DFT (r2SCAN) run on a-InGaZnO₄ at a low density of 4.75 g/cm³, O atom (bonded to 1 In, 1 Ga and 1 Zn; 3.97 Å from the defect) at an O vacancy holding two H (charge 0; as two H on metals; the missing O was bonded to 1 Ga and 2 Zn; nearest metals Ga at 1.8 Å, Zn at 2.0 Å, Zn at 2.8 Å, In at 2.9 Å and Ga at 3.7 Å) (remark: not checked against measurements; a learned potential made the glass; with the core hole its sign may differ) finished: initial-state O 1s binding-energy shift (relative to its element's mean in the defect-free film) = -0.32 eV, initial-state O 1s binding-energy shift (relative to the same atom without the defect) = -0.03 eV